r2SCAN+rVV10 gives EuAuSb(10-10) surface (space group P6_3/mmc) (top layer half a layer of Eu, then AuSb) a m_loc of the uppermost Eu sites of 6.89 Bohr magnetons.

r2SCAN predicts that Ba2Ag2CoO2Se2(001) surface (space group I4/mmm) (top layer half a layer of Ag, then Se) has a m_loc of the uppermost Co sites of 2.44 Bohr magnetons.

r2SCAN gives Mg2MnTi3S8(0001) surface (space group R-3m) (top layer half a layer of Mn, then Mg) a m_loc of the uppermost Mn sites of 3.73 Bohr magnetons.

r2SCAN predicts that UMn2Ge2(001) surface (space group I4/mmm) (top layer half a layer of U, then Ge) has a m_loc of the uppermost U sites of 2.57 Bohr magnetons.

r2SCAN predicts that EuB6(100) surface (space group Pm-3m) (top layer half a layer of Eu, then B) has a m_loc of the uppermost Eu sites of 6.80 Bohr magnetons.

r2SCAN predicts that Ti2WO6(0001) surface (space group P-31m) (top layer half a layer of W, then 3 O) has a m_loc of the uppermost W sites of 0.84 Bohr magnetons and a m_loc of the uppermost Ti sites of 0.12 Bohr magnetons.

r2SCAN+U predicts that PbFe2(AsO4)2(OH)2(20-1) surface (space group C2/m) (top layer half a layer of PbFe2, then 2 O) has a m_loc of the uppermost Fe sites of 3.70 Bohr magnetons.

r2SCAN predicts that the (001) surface of BiMnO3 (space group C2/c) (ending in half a plane of Mn over O) has a m_loc of the uppermost Mn sites of 3.53 Bohr magnetons.

r2SCAN predicts that Gd2Ti2O7(010) surface (space group C2/m) (top layer Gd, then 2 O) has a m_loc of the uppermost Gd sites of 6.79 Bohr magnetons.

r2SCAN+U predicts that Rb2NaMnO4(10-1) surface (space group P2_1/m) (top layer Rb, then O) has a m_loc of the uppermost Mn sites of 1.54 Bohr magnetons.

r2SCAN+U gives the (010) surface of Sr2CoWO6 (space group P21/c) (ending in O over O) a m_loc of the uppermost Co sites of 2.46 Bohr magnetons.

r2SCAN gives MnB4(110) surface (space group Immm) (top layer 2 B, then Mn) a m_loc of the uppermost Mn sites of 0.48 Bohr magnetons.